Computed values

reactant complex of the gas-phase ligand exchange W((CH3)3CN)2(N(CH3)2)2 + SiH2Cl2 → W((CH3)3CN)2(N(CH3)2)Cl + SiH2ClN(CH3)2, S = 0
functional: ωB97X-D3(BJ)
entropy relative to the separated reactants at 298 K and 1 bar: -208.7 J/(mol K)
Hirshfeld group charge Q of the atoms originating from the first reactant: 0.24 e